First-principles data

formula, case, theory, remark, activation barrier relative to the initial state [eV], energy barrier of the back reaction from the adsorbed products [eV], "highest overall barrier between any state and a later state, with the desorption step counted [eV]"
W(110) bearing 8.0 terrace F per nm², "etch step *WO2F + *F → WO2F2(g) (the W is an adatom, and takes F from the terrace), 1.13 nm² surface cell", RPBE//r2SCAN+rVV10, not checked against measurements; the saddle may be that of another motion, 0.16, -0.04, 1.75